At the HSE06 hybrid DFT level, the (010) surface of RbCl2F (Cm) (9.2 Å film) shows a VBM depth below vacuum of 7.23 eV. According to WC, the scheelite-type CaMoO4 (001) surface (d_slab = 11.3 Å) has a VBM depth below vacuum of 7.37 eV. At the HSE06 hybrid DFT level, the KRhSe2 (11-20) surface (R-3m, #166) (d_slab = 9.6 Å) shows a VBM depth below vacuum of 4.10 eV. At the HSE06 hybrid DFT level, the InAl4PSb4 (100) surface (I-4, #82) (d_slab = 19.2 Å) shows a VBM depth below vacuum of 5.33 eV. At the HSE06 hybrid DFT level, a sheet of ScBiSb2Se6 (remark: doubtful) shows a VBM depth below vacuum of 5.74 eV. In experiments on CuI (F-43m), the ionisation energy is 5.2 eV. According to rVV10, a sheet of β-CuI (P-3m1, #164) (1L nanosheet) has a VBM depth below vacuum of 4.92 eV. At the DFT (PBEsol) level, the Ba2CaMoO6 (010) surface (C2/m, #12) (d_slab = 11.7 Å) shows a VBM depth below vacuum of 5.09 eV. According to SOGGA, the MgGaNO (100) surface (Pca2_1, #29) (d_slab = 5.6 Å) has a VBM depth below vacuum of 4.99 eV. At the HSE06@PBE level, the Ga2AlP3 (100) surface (C2, #5) (d_slab = 17.3 Å) shows a VBM depth below vacuum of 5.87 eV. According to WC, the AlBNP (11-20) surface (P3m1, #156) (d_slab = 9.5 Å) has a VBM depth below vacuum of 5.06 eV. According to HSEsol, the vacancy-ordered double perovskite Cs2ZrCl6 (110) surface (d_slab = 14.6 Å) has a VBM depth below vacuum of 8.13 eV. According to r2SCAN meta-GGA, the CsO3Br (11-20) surface (R3m, #160) (d_slab = 12.9 Å) has a VBM depth below vacuum of 6.84 eV. According to SOGGA, a sheet of HfZrS2Se2 has a VBM depth below vacuum of 5.84 eV. At the r2SCAN meta-GGA level, the (010) surface of Cs2HfCl4Br2 (C2/m) (14.7 Å film) shows a VBM depth below vacuum of 6.88 eV. At the r2SCAN meta-GGA level, the Sr3SiO (001) surface (Pnma, #62) (d_slab = 3.5 Å) shows a VBM depth below vacuum of 2.52 eV. According to optPBE-vdW, the PbCuF4 (100) surface (C2/m, #12) (d_slab = 11.7 Å) has a VBM depth below vacuum of 6.73 eV.